{"formula": "amorphous HfO2 with 6.7 OH per 100 Å² of surface", "case": "reaction O-[C4H12NSi]* + Hf(NEtMe)4 → O-Hf(NEtMe)3* + [C4H12NSi]NEtMe (Hf(NEtMe)4 = tetrakis(ethylmethylamido)hafnium) at a full inhibitor layer of bis(dimethylamino)dimethylsilane (bound by SiMe2(NMe2)2 + H* → SiC4H12N* + C2H7N; 1.7 per nm²), less one molecule per cell,, 1.19 nm² cell", "xc": "HSE06-D3(BJ)//r²SCAN+rVV10", "remark": "not checked against measurements; crowded by its periodic images; from a constrained structure, not a true saddle; one patch of a glass that a learned potential made", "activation barrier from the adsorbed state [eV]": 1.45}
{"formula": "α-cristobalite SiO2(101) with 4.9 single silanols per nm²", "case": "band of the C-C stretch of CH2 bonded to C and Si (mixed with the C-C stretch of CH3 bonded to C; skeletal bend at Si bonded to C and three O; the higher in wavenumber of 2 such; one mode per cell) at the reacting site after the step O-H* + Si(nPr)(OMe)3 → O-Si(nPr)(OMe)2* + MeOH, 1.6 nm² cell", "xc": "PBEsol", "remark": "not checked against measurements; the product may have lower forms", "infrared band strength per cell for out-of-plane polarisation [km/mol]": 5.1}
{"formula": "a-InGaZnO4", "case": "In atom (bonded to 6 O; 3.50 Å from the defect) at interstitial H (charge -1; as H on metal; nearest metals Zn at 1.6 Å, Zn at 1.8 Å, Ga at 2.6 Å, Zn at 2.7 Å and In at 3.2 Å)", "xc": "HSE06 on r²SCAN geometries", "remark": "such values missed their lab check, which had only other elements; a learned potential made the glass; usually not the lowest form at this charge", "¹¹⁵In NQCC (C_Q) [MHz]": -126}
{"formula": "a-InGaZnO (In:Ga:Zn = 2:1:1)", "case": "metal atom (of those within 4 Å) whose 1s level changes most at an O vacancy (charge +2)", "xc": "r²SCAN", "remark": "such values missed their lab check, which had only other elements; a learned potential made the glass; some sites include a lasting rearrangement of the glass", "13-site mean of the magnitude of C_Q = eQV_zz/h for In-115 where the atom in question is In [MHz]": 302, "lower end of the range of ¹¹⁵In C_Q magnitudes at 13 indium sites [MHz]": 165, "largest absolute ¹¹⁵In quadrupole coupling constant C_Q among 13 sites where the atom is In [MHz]": 467, "1σ dispersion in the magnitude of C_Q (e²qQ/h) for ¹¹⁵In over 13 indium sites [MHz]": 104, "mean abs(C_Q) of ¹¹⁵In bonded to 4 O (6 sites) [MHz]": 324, "mean abs(C_Q) of ¹¹⁵In bonded to 5 O (5 sites) [MHz]": 298}
{"formula": "COH adsorbed on Mo(321)", "xc": "rev-vdW-DF2", "remark": "this method missed its lab check", "formation energy relative to CH4(g), H2O(g) and H2(g) [eV]": 0.94}
{"formula": "one added water molecule (whole or as two hydroxyls) in amorphous In-Ga-Zn oxide (In:Ga:Zn = 1:2:1)", "case": "at a site beside a void where it rests at charge 0 as two hydroxyls, with O bonded to In at 2.12 Å, In at 2.13 Å, and O bonded to Ga at 1.92 Å, Ga at 1.99 Å", "xc": "HSE06", "remark": "a learned potential made the glass; not checked against measurements, and a related check on crystals missed; one site in one model; includes a lasting rearrangement of the glass", "relative energy of the two-OH form (intact molecule taken as zero) [eV]": -0.56}
{"formula": "gaseous SiFClBr2", "case": "name: dibromochlorofluorosilane", "xc": "ωB97X-D3(BJ)", "E_ZPE [eV]": 0.210, "lowest harmonic vibrational frequency [cm^-1]": 112, "maximum harmonic vibrational wavenumber [cm^-1]": 935}
{"formula": "β-Si3N4 (0001) facet functionalized with NH2 at 6.0/nm² and NH at 6.0/nm²", "case": "C atom (in C2H4O; bonded to H, O and C, and to N of the surface) of reacted MeCHO (turned into C2H6NO (with NH2 from the slab, on Si)), coverage 0.67 per nm²", "xc": "HSE06 ΔSCF on r²SCAN+rVV10 geometries", "remark": "not checked against measurements; other products may be lower", "core-level C 1s binding-energy shift (relative to C bonded to H, O and C in gaseous MeCHO) [eV]": -2.99}
{"formula": "one Zr atom on free-standing monolayer h-BN with a 21.8° tilt boundary of pentagons and heptagons, with B-B bonds", "xc": "rev-vdW-DF2 on r²SCAN+rVV10 geometries", "remark": "the same calculation in r2SCAN+rVV10 missed its lab check", "adsorption energy at the most stable site, relative to the isolated atom (positive = bound) [eV]": 2.27, "E_TS − E_free atom for penetration through the sheet [eV]": 0.93, "energy at the most stable site relative to an adatom on the pristine sheet [eV]": -1.18, "relative energy of the pass-through transition state (zero: adatom on pristine sheet) [eV]": 2.02}
{"formula": "Ru(cyclo[CCHCHCHCH])Cp adsorbed on Ru/Si-terminated CsCl-type RuSi(110)", "xc": "optB88-vdW//rev-vdW-DF2", "remark": "the same calculation in rev-vdW-DF2 missed its lab check", "formation energy relative to Ru(s), CH4(g) and H2(g) [eV]": 10.62}
{"formula": "wurtzite GaN", "sg": "P63mc", "case": "interstitial H, charge -1, no free-carrier scattering, 1e20 defects/cm³", "xc": "PBEsol (partly with r²SCAN force constants) + T-matrix and Boltzmann transport", "remark": "the same calculation in r2SCAN missed its lab check on dopants that give free carriers; the defect's scattering is probably a little low", "mean defect-induced phonon scattering rate at 1 THz [ns⁻¹]": 0.069, "mean defect-induced phonon scattering rate at 1.5 THz [ns⁻¹]": 0.35, "mean defect-induced phonon scattering rate at 2 THz [ns⁻¹]": 1.1, "mean defect-induced phonon scattering rate at 3 THz [ns⁻¹]": 8.8, "mean defect-induced phonon scattering rate at 4 THz [ns⁻¹]": 53, "mean defect-induced phonon scattering rate at 6 THz [ns⁻¹]": 25}
{"formula": "TS geometry for migration of atomic carbon into Ru(0001)", "case": "1.7 C atoms/nm², between its most stable site on the surface and that up to 2.15 Å deep", "xc": "rev-vdW-DF2", "lower of the two C vibrational frequencies perpendicular to the path (host atoms fixed) [cm^-1]": 756, "upper transverse-mode frequency of carbon in the rigid-lattice approximation [cm^-1]": 759}
{"formula": "alpha-Al2O3", "sg": "R-3c", "case": "phosphorus dopant on an aluminum site, charge +2", "xc": "HSE06", "P-O bond length (3 nearest O atoms) [Å]": 1.68, "k_stretch(P–O) for the 3 nearest O atoms [eV/Å²]": 8.7, "d(P–O) for the 4th–6th nearest O atoms [Å]": 1.79, "k_stretch(P–O) for the 4th–6th nearest O [eV/Å²]": 1.3}
{"formula": "amorphous SiO2 with an amorphous Al2O3 overlayer", "case": "Al atom (bonded to 4 O at 1.71 to 1.81 Å; 3.6 Å from the defect's centre; 0.3 Å into the amorphous Al2O3 from the interface) at interstitial H (charge -1; 1.5 Å into the amorphous Al2O3 from the interface) in a stack", "xc": "r²SCAN ΔSCF on HSE06 geometries", "remark": "atoms' shifts narrowly missed their lab check; one small model of the interface; the frozen core made Al's shifts 12% off in test molecules", "Al 2p CLS vs. mean BE inside defect-free a-Al2O3 [eV]": -0.54}
{"formula": "adsorbate-free Si(001)-(2x1)", "case": "band of the scissor of SiH2 bonded to Ge and Si (mixed with the scissor of SiH2 bonded to Si; one mode per cell) at the reacting site after the step Si2H6(g) → Si2H5* + H* (at the two atoms of one dimer (bare Si and bare Ge)), 2.4 nm² cell", "xc": "r²SCAN+rVV10", "remark": "the product may have lower forms", "vibrational frequency in the harmonic approximation [cm^-1]": 913, "harmonic band position after H → D exchange [cm^-1]": 664}
{"formula": "CH2C(CH)CH2 on Al-terminated θ-CuAl2(001)", "xc": "rev-vdW-DF2", "remark": "the surface itself rearranges", "shortest C–Al bond length between adsorbate and surface [Å]": 2.04, "longest carbon-hydrogen bond length in the adsorbate [Å]": 1.11, "d_max(C-C) within the adsorbate [Å]": 1.46}
{"formula": "a-InGaZnO (In:Ga:Zn = 5:1:6)", "case": "Zn atom (with a share of the trapped electrons; neighbours O at 1.91, 2.12 and 2.13 Å; nearest metal Zn at 2.39 Å; 4.11 Å from the defect) at interstitial H (charge -1; as a hydroxyl; nearest metals Zn at 2.3 Å, Zn at 2.4 Å, Zn at 2.8 Å, Zn at 2.8 Å and In at 2.8 Å)", "xc": "HSE06 ΔSCF on r²SCAN geometries", "remark": "not checked against measurements; a learned potential made the glass; it may ionize in a larger cell; metals trap two of the electrons, and in HSE06 such forms are almost never as stable as charge +1; includes a lasting rearrangement of the glass; without the cell's charged background, about 0.2 eV higher per unit of positive charge", "ΔBE(Zn 2p) relative to the Zn mean in the defect-free film [eV]": 0.33}
{"formula": "aqueous cleavage of the Si-Sb bond of SiH2(OH)-SbH2 (a cluster model of antimony-doped silicon) by HF", "case": "3 further explicit waters, etchant at 1 mol/L, associative path", "xc": "r²SCAN-D4/SMD//B3LYP-D4", "remark": "this method missed its lab check; the change with temperature is unreliable", "log10 of the per-bond transition state theory rate in s⁻¹ at 80 °C in 1 M etchant": 4.1}
{"formula": "wurtzite Al0.75Sc0.25N doped with 8.33% Ga on the cation sites", "case": "(0001) film at 0% biaxial strain, one quasi-random Al32Sc12Ga4N48 cell, lowest unconstrained path found for polarization reversal in 48 formula units", "xc": "r²SCAN+rVV10", "remark": "not checked against measurements", "polarization switching barrier [meV per formula unit]": 76.9}
{"formula": "ligand redistribution ZrCl4(g) + SiH(CH3)3(g) → ZrHCl3(g) + SiCl(CH3)3(g)", "xc": "r²SCAN-D4//ωB97X-D3(BJ)", "remark": "not checked against measurements", "ΔH_r(T = 298 K) [kJ mol⁻¹]": 90.6}
{"formula": "freestanding (211)-oriented antipolar Pbca Hf0.5Zr0.5O2 thin film with a thickness of 4 cation layers", "case": "indexed on a 10.0 × 5.2 × 5.1 Å cell, Hf and Zr in alternate planes, bare", "xc": "r²SCAN+rVV10", "remark": "not checked against measurements", "tensile surface stress along the 7.29 Å in-plane lattice vector (compression negative) [N/m]": 3.81, "surface stress τ transverse to the 7.29 Å unit-cell edge (τ > 0 tensile) [N/m]": 3.86, "magnitude of the surface stress f_xy (x along the 7.29 Å cell edge) [N/m]": 0.13}
{"formula": "the bcc W(110) / 7 O atoms per nm² / bcc W(110) junction", "case": "listed from the bottom up, close-packed rows parallel", "xc": "r²SCAN + Landauer transport", "remark": "this method missed its lab check on sharp joins of pure metals; an idealized interface", "RA product [fΩ m²]": 0.894, "mean electron reflectivity [%]": 41.7, "conductance per area from the Landauer formula [×10¹⁵ S/m²]": 0.4668}
{"formula": "isolated system of one neutral xenon atom and one neutral osmium atom", "case": "lowest electronic state found, relative to the separate atoms", "xc": "scalar-relativistic Hartree-Fock", "remark": "not checked against measurements; lacks spin-orbit coupling, which matters here", "two-body interaction energy at 3.25 Å separation [eV]": 0.449}
{"formula": "N at a subsurface interstitial site of Rh(111)", "case": "the most weakly bound atom of an adsorbed layer of 5.3 N atoms/nm² (3 per cell), with the others left on the surface, most stable site 2.15 to 4.3 Å deep", "xc": "r²SCAN+rVV10 on rescaled rev-vdW-DF2 geometries", "remark": "the same calculation in rev-vdW-DF2 missed its lab check on pure metals; the slab may have a lower magnetic state", "E_rel with respect to N_ads [eV]": 1.93}
{"formula": "the aqueous cleavage of the Al-O bond of Al(OH)2(H2O)-OAl(OH)2(H2O) (a cluster model of Al2O3) by oxalic acid", "case": "3 further explicit waters, etchant at 1 mol/L, a path on which the metal first binds the new group", "xc": "ωB97M-V/SMD//B3LYP-D4", "remark": "this method missed its lab check; includes the metal's uptake of water; the metal may hold too few waters; forms with a further bridge, which can be much lower, were left out", "electronic energy ΔE of the prereaction complex referenced to the free reactants [kJ mol⁻¹]": -77.7, "electronic energy of TS1 (Al–O bond formation and 2 H transfers) relative to the separated reactants [kJ mol⁻¹]": -62.8, "relative electronic energy of IM1 with the bond uncleaved and a new non-water group on the metal center (separated reactants as zero) [kJ mol⁻¹]": -118.6, "relative electronic energy of intermediate 2 with the bond uncleaved and a new ligand other than water at the metal center (separated reactants = 0) [kJ mol⁻¹]": -194.5, "TS3 electronic energy (Al-O bond breaks, vs. free reactants) [kJ mol⁻¹]": -119.1, "electronic energy of the post-reaction complex with respect to the separated reactants [kJ mol⁻¹]": -143.8}
{"formula": "oxygen vacancy in Mo(110)/amorphous Al2O3/Mo(110) capacitor stack", "case": "5.7 Å from the electrode's outer plane at interface 2, in the amorphous Al2O3, at a site bonded to 2 Al, 8.9×10¹³ per cm²", "xc": "HSE06", "remark": "one site in one model; includes a wider rearrangement of the stack; not checked against measurements", "formation energy with E_F at the electrode Fermi level, relative to O2 molecules [eV]": 5.58, "energy to transfer this site's O into an inner interstitial site of the electrode (negative if energetically favourable) [eV]": 5.18, "energy cost of taking O from this site to the nearer interface (negative = energy gain) [eV]": 1.86}
{"formula": "the reaction Co(tmeda)* → Co* + tmeda* on Si-terminated CoSi2(111) precovered with 2.7 Co per nm²", "case": "1.12 nm² cell, tmeda: tetramethylethylenediamine", "xc": "harmonic transition-state theory on RPBE//rev-vdW-DF2", "remark": "the barrier may be far too high, as the path may not begin at the reactant's lowest pose", "log10(k_1/s⁻¹), forward step, T = 200 °C": 2.2, "log10(k_1/s⁻¹), forward step, T = 300 °C": 4.2, "log10(k_1/s⁻¹), forward step, T = 400 °C": 5.6, "log10 of the site-normalized backward rate constant in s⁻¹ at unit coverages, 300 °C": 4.1}
{"formula": "isolated system of one neutral arsenic atom and one neutral palladium atom", "case": "lowest electronic state found, head-on collision, by centre-of-mass energy", "xc": "scalar-relativistic ωB97M-V", "remark": "not checked against measurements", "r_min(E = 1 eV) [Å]": 1.830, "r_min(E = 3 eV) [Å]": 1.732, "r_min(E = 10 eV) [Å]": 1.560, "r_min(E = 30 eV) [Å]": 1.355, "r_min(E = 100 eV) [Å]": 1.110, "r_min(E = 300 eV) [Å]": 0.880}
{"formula": "Si dangling bond with two Ge back bonds and one Si back bond near the interface between a HfO2/SiO2 stack and Si0.75Ge0.25(001) strained to the Si lattice constant", "case": "0.6 Å into the Si0.75Ge0.25 from interface 4, the lower (001) face of Si0.75Ge0.25 against SiO2, total charge +1, reaction: Si-H → bare Si + H in a nearby bond", "xc": "r²SCAN", "remark": "one path at one site in one model; only H's modes are counted; the same calculation in HSE06 missed its lab check", "change in forward barrier height due to zero-point energy, for hydrogen [eV]": -0.071, "zero-point energy correction to the forward activation energy, with deuterium [eV]": -0.050, "change in reverse barrier height due to zero-point energy, H case [eV]": -0.077, "ΔE_ZPE,rev (D) [eV]": -0.054, "ZPE correction to the reaction energy (H) [eV]": 0.005, "change in reaction energy due to zero-point energy, deuterated [eV]": 0.004}
{"formula": "gaseous WF5(NEt2)⁻", "case": "doublet, anion of: (diethylamido)pentafluorotungsten", "xc": "ωB97X-D3(BJ)", "shortest centre–ligand W–F bond distance [Å]": 1.914, "maximum centre-to-ligand W–F distance [Å]": 1.961, "d(W–N) [Å]": 1.956, "smallest fluorine–tungsten–fluorine angle [°]": 88, "largest F–W–F bond angle [°]": 177, "smallest F–W–N valence angle [°]": 91}
{"formula": "CaTiO3-based perovskite alloy with 1 La on the Ca sublattice and 1 Ga on the Ti sublattice per 8 formula units", "case": "one quasi-random cell, stress-free, space group P1", "xc": "HSE06 on r²SCAN+rVV10 geometries", "remark": "not checked against measurements", "theoretical energy gap [eV]": 3.95}
{"formula": "the aqueous reaction SiF(NH2)2(N(SiH3)2) + H3PO4 → SiF(NH2)2(OP(O)(OH)2) + SiH3(NHSiH3)", "case": "undissociated molecules at 1 mol/L in pure water, no explicit solvent", "xc": "DLPNO-CCSD(T)/CBS//B3LYP-D4 plus ωB97M-V/SMD solvation", "remark": "checked against only a few measurements", "ΔG at 25 °C [kJ mol⁻¹]": -43.1}